Calculated properties

Calculations on an N atom (bonded to 2 C and Ta, and to Si of the surface) of intact adsorbed Ta(NtBu)(NEt2)3 on clean (010)-oriented NiSi surface (Pnma convention, b shorter than a and c) (adsorbate coverage of 0.44 per nm²) with r2SCAN on r2SCAN+rVV10 geometries (remark: the thin slab distorts; the surface is metastable, as it has a lower form) yield a ground-state Bader charge of N of -1.47 e, a q_Bader(N) with the core hole (hole charge included) of -1.30 e and a number of electrons gained by the adsorbate on core-hole formation from Bader analysis, which overestimates the charge transfer of 0.45.

With r2SCAN on r2SCAN+rVV10 geometries, we obtain for a surface N atom (bonded to 5 Ti, and to Si of the adsorbate; 0.1 Å above the adsorbate-free surface's top heavy atom) beside the adsorbed product of the step SiCl3* → SiCl2* + Cl* (earlier: Si2Cl6 dissociates at its bond to SiCl3; SiCl3 = trichlorosilyl) on clean TiN(100) surface (adsorbate coverage of 0.86 per nm²) (remark: the program warned about the relaxation's electronic state; the product may have lower forms) a ground-state Bader charge of N of -2.00 e and a q_Bader(N) with the core hole (hole charge included) of -1.62 e.

Calculations on a surface N atom (bonded to 2 Si, and to C and Co of the adsorbate; 0.3 Å below the adsorbate-free surface's top heavy atom) beside intact adsorbed dicobalt hexacarbonyl tert-butylacetylene on clean (0001) surface of β-Si₃N₄ (adsorbate coverage of 0.67 per nm²) with r2SCAN on r2SCAN+rVV10 geometries (remark: the surface is metastable, as it has a lower form; partly dissociated, with a bond stretched by over 18%; at best metastable, as a reacted form is lower; a bond of the surface opens) yield a ground-state Bader charge of N of -1.83 e and a q_Bader(N) with the core hole (hole charge included) of -1.53 e.

Calculations on Ga on Al's site next to Si on Al's site in wurtzite AlN in P63mc (charge -1) with r2SCAN meta-GGA yield an average Bader charge of 2 N atoms 6.3 Å from the defect center of -2.41 e.

Calculations on an N atom (bonded to 2 C and Hf; N-C 1.40 to 1.46 Å, N-Hf 2.11 Å; one of 3 alike) of intact adsorbed Hf(NEt2)4 on O-precovered Ru(0001) (0.25 ML, hcp sites, 2×2) (adsorbate coverage of 0.57 per nm²) with r2SCAN on r2SCAN+rVV10 geometries yield a ground-state Bader charge of N of -1.29 e, a q_Bader(N) with the core hole (hole charge included) of -1.23 e and a number of electrons gained by the adsorbate on core-hole formation from Bader analysis, which overestimates the charge transfer of 0.57.

Calculations on C on B's site next to C on N's site in h-BN in P63/mmc (at the measured lattice, charge 0) with r2SCAN meta-GGA yield an average Bader charge of 2 N atoms 1.9 Å from the defect center of -1.86 e, an average Bader charge of 2 B atoms 2.0 Å from the defect center of 2.12 e, an average Bader charge of 2 B atoms 2.6 Å from the defect center of 2.21 e, an average Bader charge of 2 N atoms 2.6 Å from the defect center of -2.21 e, an average Bader charge of 2 B atoms 3.1 Å from the defect center of 2.22 e and an average Bader charge of 2 N atoms 3.2 Å from the defect center of -2.21 e.

With r2SCAN meta-GGA, we obtain for substitutional calcium on the gallium site adjacent to a native gallium interstitial (Ca(Ga)–Gaᵢ) in wurtzite gallium nitride (charge 0, atom: N with 3 Ga at 1.89 Å and 1 Ca at 2.21 Å, 2.2 Å from the defect) a ground-state Bader charge of N of -1.67 e and a change in N Bader charge relative to the perfect crystal of -0.06 e.

With r2SCAN on r2SCAN+rVV10 geometries, we obtain for an N atom (bonded to N, and to O and Hf of the surface) of intact adsorbed N2O on bare m-HfO₂(001) surface (adsorbate coverage of 0.95 per nm²) (remark: the surface is metastable, as it has a lower form) a ground-state Bader charge of N of -0.01 e.

Calculations on an N atom (in C3H11AlN; bonded to 3 C and Al) of reacted AlH3(NMe3) (split into C3H11AlN (on Mo) and H (on Mo)) on bare Mo(110) surface (adsorbate coverage of 0.89 per nm²) with r2SCAN on r2SCAN+rVV10 geometries (remark: other products may be lower; the hole is probably overscreened in this small cell) yield a q_Bader(N) with the core hole (hole charge included) of -1.23 e and a number of electrons gained by the adsorbate on core-hole formation from Bader analysis, which overestimates the charge transfer of 0.69.

Calculations on an N atom (in C12H31MoN4; bonded to 2 C and Mo; accepting an H bond from O) of reacted Mo(NtBu)2(NMe2)2 (turned into C12H31MoN4 (with H from the slab, on O)) on Si(100)-(2×1) with one OH and one H coadsorbed on each dimer in a non-alternating arrangement along the row (adsorbate coverage of 0.42 per nm²) with r2SCAN on r2SCAN+rVV10 geometries (remark: the surface is metastable, as it has a lower form; other products may be lower) yield a ground-state Bader charge of N of -1.20 e, a q_Bader(N) with the core hole (hole charge included) of -1.17 e and a number of electrons gained by the adsorbate on core-hole formation from Bader analysis, which overestimates the charge transfer of 0.18.

Calculations on an N atom (in C6H17N3Zr; bonded to 2 C and Zr; N-C 1.35 to 1.46 Å, N-Zr 2.10 Å) of the adsorbed product of the step O-Zr(NMe2)3* + H → O-Zr(NMe2)2(NMeCH2)* + H2 (earlier: Zr(NMe2)4 binds at O-H and loses NMe2 as HNMe2) on OH-terminated α-cristobalite SiO₂(101) bearing 4.9 single Si–OH groups per square nanometer (adsorbate coverage of 0.61 per nm²) with r2SCAN on r2SCAN+rVV10 geometries (remark: the product may have lower forms) yield a ground-state Bader charge of N of -1.35 e, a q_Bader(N) with the core hole (hole charge included) of -1.25 e and a number of electrons gained by the adsorbate on core-hole formation from Bader analysis, which overestimates the charge transfer of 0.12.

Calculations on an N atom (in C8H26HfN4; bonded to 2 C and Hf; one of 2 alike) of reacted Hf(NMe2)4 (turned into C8H26HfN4 (with H2 from the slab, on O)) on OH-terminated amorphous Ta₂O₅ (4.7 OH nm⁻²) (adsorbate coverage of 0.79 per nm²) with r2SCAN on r2SCAN+rVV10 geometries (remark: one small patch, and a learned potential made the glass; the surface is metastable, as it has a lower form; other products may be lower) yield a ground-state Bader charge of N of -1.30 e, a q_Bader(N) with the core hole (hole charge included) of -1.21 e and a number of electrons gained by the adsorbate on core-hole formation from Bader analysis, which overestimates the charge transfer of 0.12.